substitutional S on the site of a threefold N with three Ga neighbours, near an interface of SiO2 on polar GaN, 1.1 Å deep in GaN, interface 2, N-face (000-1) GaN/SiO2 by r2SCAN meta-GGA (remark: one site in one model; not checked against measurements) → passivation reaction energy (negative if exothermic) exchanging atoms with orthorhombic S8 and N2 molecules (Fermi level at mid-gap of GaN) -0.77 eV